Computed values

[DD-RSH-CAM] rutile GeO₂ (#136), platinum at an interstitial site (remark: a lower state may be missing; spin-orbit coupling matters here, and is left out; less sure for a partly filled d or f shell; the host's gap may be too wide; this method missed its lab check): (+2/+1) CTL above the VBM = 3.82 eV, (+2/+1) CTL below the CBM = 1.37 eV, (+1/0) CTL above the VBM = 4.75 eV, (+1/0) CTL below the CBM = 0.45 eV
[HISS] 2H-WS₂, titanium substituting for tungsten, net magnetization 0 μB (q = 0), 1 μB (q = -1) (remark: such values missed their lab check): photoluminescence linewidth at 0 K for recombination of a conduction-band electron with the defect in charge state 0 = 0.03 eV, FWHM at 0 K of the luminescence from hole capture by a centre of charge -1 = 0.03 eV
[r²SCAN+rVV10] hydroxylated monoclinic HfO2(-111), with 2.3 terminal OH and 2.3 bridging OH per nm², C atom (in C10H24N3W; bonded to N and 3 C; C-N 1.44 Å, C-C 1.53 to 1.54 Å) of the adsorbed product of the step O-H* + W(NtBu)2(NMe2)2 → O-W(NtBu)2(NMe2)* + HNMe2, coverage 0.76 per nm² (remark: the product may have lower forms): vertical offset Δz from the highest non-H atom of the pre-adsorption surface = 3.6 angstrom
[r²SCAN ΔSCF on r²SCAN+rVV10 geometries] bare, unpassivated (101̄0) GaN, C atom (in C5HF6O2; bonded to O and 2 C, and to N of the surface) of reacted hexafluoroacetylacetone (enol) (split into C5HF6O2 (on Ga and N) and H (on N)), coverage 1.01 × 10¹⁴ cm⁻² (remark: not checked against measurements; other products may be lower): C 1s binding energy shift relative to C bonded to O and 2 C in gas-phase Hhfac (heavy-atom neighbors at 1.23, 1.43 and 1.54 Å) = -1.87 eV, initial-state part of the C 1s shift (relative to C bonded to O and 2 C in gaseous Hhfac, 1.23, 1.43 and 1.54 Å from its heavy neighbours) = -0.24 eV, final-state (screening) part of the C 1s shift (relative to C bonded to O and 2 C in gaseous Hhfac, 1.23, 1.43 and 1.54 Å from its heavy neighbours) = -1.63 eV
[r²SCAN] amorphous In-Zn oxide (In:Zn = 1:1), In atom (bonded to 6 O; to 5 O without the defect; 2.89 Å from the defect) at interstitial H (charge +1; as a hydroxyl; nearest metals In at 2.6 Å, In at 2.7 Å, In at 2.7 Å, In at 2.8 Å and In at 2.9 Å) (remark: not checked against measurements; a learned potential made the glass; without the cell's charged background, about 0.2 eV higher per unit of positive charge; with the core hole its sign may differ): initial-state In 1s core-level binding energy shift relative to the In average in the defect-free film = 0.09 eV, change in the atom's initial-state In 1s binding energy on introducing the defect = 0.23 eV
[r²SCAN with HSE06 band edges] ferroelectric NbLiO₃ (#161), iron substituting for niobium (remark: less sure for a partly filled d or f shell; an unsure finite-size correction; the host's gap is unsure; this method missed its lab check): (+6/+4) CTL above the VBM = 0.98 eV, (+6/+4) CTL below the CBM = 4.05 eV
[HSE] alpha-Ga₂O₃, erbium substituting for gallium, chemical potentials referenced to the elemental phases (remark: the guest's 4f shell is frozen; not checked against measurements): formation energy ΔEf with the Fermi level at the center of the bandgap = -3.02 eV, most stable charge state with the Fermi level at midgap = 0.00 e, formation energy at the VBM for charge state 0 = -3.02 eV
[r²SCAN] amorphous phase of In-Ga-Zn-O with 5:1:6 cation stoichiometry, O atom (neighbours Zn at 2.03 Å (which has 4 O), In at 2.14 Å (3 O), In at 2.17 Å (5 O), In at 2.21 Å (6 O); 3.26 Å from the defect) at an O vacancy with one H 2.7 Å away (charge 0; as H on metal; the missing O was bonded to 2 In and 2 Zn; the metals nearest to the vacant site are In at 2.0 Å, Zn at 2.0 Å, In at 2.2 Å, Zn at 2.7 Å and Ga at 3.6 Å) (remark: not checked against measurements; a learned potential made the glass; this form is never the stable one in HSE06): contact hyperfine parameter for O-17 = -43.6 MHz, oxygen-17 principal hyperfine parameter A of smallest magnitude = -34.8 MHz, intermediate-magnitude principal component of the oxygen-17 hyperfine interaction = -34.9 MHz, principal value of A(¹⁷O) with the largest magnitude = -61.1 MHz